When the (001) face of B19 IrMo [Pmma] (9.7 Å film) is calculated with r2SCAN, the calculated band-gap energy is 0.00 eV. As measured, bulk IrMo (Pmma) has a band gap of 0 eV (a metal, no gap).
We ran PBEsol0 on CdCl2-type cobalt dichloride [R-3m] and found that its net magnetization is 1.00 Bohr magnetons per atom.
When AlIn3O6 [Cm] is calculated with PBE, the cell volume per atom is 12.7 Å³/atom.
We ran r²SCAN+rVV10 on neutral interstitial Kr (Kr_i) in GeS4Se4Sn3 [P-3m1] (36-atom cell, from the pure elements) (remark: doubtful: it includes the strain energy of another functional's geometry) and found that its ΔEf is 1.71 eV.
We ran PBEsol on the (010) face of C5Mo4W [Amm2] (21.7 Å film) and found that its calculated band-gap energy is 0.00 eV.
We ran PBEsol on the (11-20) face of Mg2SSe [P3m1] (6.2 Å film) and found that its E_vac − E_VBM is 5.84 eV.
We ran LDA on the (100) surface of theta-Al2O3 [C2/m] (17.4 Å film) and found that its calculated band-gap energy is 4.21 eV. In experiments on bulk Al2O3 (θ, C2/m), the band gap is 7.4 eV.
We ran BLYP on zinc-blende GaAs [F-43m] and found that its calculated band-gap energy is 0.21 eV. In experiments on it, the band gap is 1.43 eV (sphalerite, at Γ).
When a (111) film of SrF2 (about 10 Å thick) is calculated with r2SCAN, the E_vac − E_VBM is 8.15 eV.
We ran PBE on substitutional Zn on the Ge site (Zn_Ge) (next to 1 Ge, 4 Si and 5 W) in Ge3MoSi5W3 [Cm] (16.7% Zn) and found that its a-axis length is 8.062 Å, its b-axis lattice constant is 4.612 Å, its c is 9.233 Å, its ⟨dNN⟩ (dopant site, 10-fold coordination) is 2.680 Å and its per-atom volume change ΔV/V0 is -0.043 %.
We ran HSE06+D3(BJ) on wurtzite zinc(II) selenide and found that its calculated minimum direct band gap is 2.578 eV. In experiments on it, the band gap is 2.8 eV (wurtzite, 300 K, direct).
We ran PBEsol on nickel trialuminide [R-3m] and found that its cell volume per atom is 14.2 Å³/atom.